First-principles data

## CaMg2BiP in P3m1
r²SCAN results
powder d_eff: 29.9 pm/V
maximum second-order NLO coefficient d for co-polarized fundamental and SH waves: 39.7 pm/V
Miller's delta: 0.061 pm/V

## Ca4Al6CrO16 in I-4
r²SCAN results
powder d_eff: 0.80 pm/V
maximum second-order NLO coefficient d for co-polarized fundamental and SH waves: 1.09 pm/V
Miller's delta: 0.175 pm/V

## α-cadmium diphosphide
r²SCAN results
powder d_eff: 22.0 pm/V
maximum second-order NLO coefficient d for co-polarized fundamental and SH waves: 37.0 pm/V
Miller's delta: 0.047 pm/V

## Al4(P2S6)3 in C2
r²SCAN results
powder d_eff: 3.49 pm/V
maximum second-order NLO coefficient d for co-polarized fundamental and SH waves: 5.10 pm/V
Miller's delta: 0.034 pm/V